Computed values

We ran HSE06 on Fe2O6SrZr (space group No. 123) (at 12 GPa) and found that its maximum atom-resolved spin moment is 0.873 μB.